Computed values

Ag2Ba3Zn4 (C2/m, No. 12); r2SCAN; compression modulus: 33 GPa
Ag5O4Sb (C2/m, No. 12); r2SCAN; compression modulus: 104 GPa
Mg2Al2Te2Se3 (P-3m1); r²SCAN+rVV10; compression modulus: 34 GPa
Ir3La2MnSi4 (P-4m2, No. 115); r2SCAN; compression modulus: 147 GPa